Computed values

- HfTeSe4 [Cmc21]: r2SCAN+D4 density 6.12 g/cm³, energy above competing phases 22 meV/atom
- MgNiGa4 [Cmcm]: r2SCAN density 6.24 g/cm³, energy above competing phases 41 meV/atom, cohesive energy 3.17 eV/atom, states at Fermi level 0.30 per eV per atom
- Y2Si3 [Imm2]: r2SCAN density 4.05 g/cm³, energy above competing phases 88 meV/atom, cohesive energy 5.12 eV/atom, states at Fermi level 0.26 per eV per atom
- SrPt4As6 [C2/c]: r2SCAN density 10.04 g/cm³, energy above competing phases -36 meV/atom, cohesive energy 4.55 eV/atom
- Zn5In2S8 [I-4m2]: LDA density 4.42 g/cm³, energy above competing phases 29 meV/atom
- Ag12Zn12PdIn11Se36 [Cm]: r2SCAN+rVV10 density 5.67 g/cm³, energy above competing phases 40 meV/atom, cohesive energy 3.18 eV/atom, states at Fermi level 0.00 per eV per atom
- Nd6Ge3Se14 [P3]: r2SCAN+rVV10 density 6.17 g/cm³, energy above competing phases -12 meV/atom
- zhangpeishanite (BaClF): r2SCAN+rVV10 density 4.63 g/cm³, energy above competing phases -59 meV/atom, cohesive energy 5.18 eV/atom [lab value: density = 4.51 g/cm³ (tetragonal, 291 K)]
- MnGe15Te8Se8 [P1]: r2SCAN density 5.65 g/cm³, energy above competing phases 75 meV/atom, cohesive energy 3.24 eV/atom
- PbMo6S8 Chevrel phase: r2SCAN density 5.97 g/cm³, energy above competing phases -14 meV/atom, cohesive energy 4.79 eV/atom, states at Fermi level 0.47 per eV per atom [lab value: density = 6.18 g/cm³ (Chevrel)]
- rock-salt ScN [Fm-3m], NM calculation: r2SCAN+rVV10 density 4.33 g/cm³, cohesive energy 6.75 eV/atom [lab value: ScN (cubic, Fm-3m): density = 4.21 g/cm³ (theoretical density); ScN (rock-salt, Fm-3m): cohesive energy = 6.7 eV per atom]
- Pr2Tb3Si4 [P21/c]: r2SCAN density 6.52 g/cm³, energy above competing phases -25 meV/atom, states at Fermi level 0.67 per eV per atom